DFT results

Calculations on Co2NiAl [I-4m2] with PBEsol yield a DOS near EF (about ±0.4 eV) of 1.055 states/eV per atom, a spin polarization near the Fermi level of -49.36 % and a maximum atom-resolved spin moment of 1.421 Bohr magnetons.
With r²SCAN+D3(BJ), we obtain for the (010) surface of Ag2GeS2Te [Imm2] (5.9 Å film) a surface energy σ of 0.4 J m-2.
Calculations on PdPt3Y2Ge4 [P-4m2] with rev-vdW-DF2 yield a DOS near EF (about ±0.4 eV) of 0.493 states/eV per atom.
Calculations on the (110) surface of PdAsO4 [I41md] (9.2 Å film) with r2SCAN yield a DOS near EF (about ±0.2 eV) of 0.346 states/eV per atom.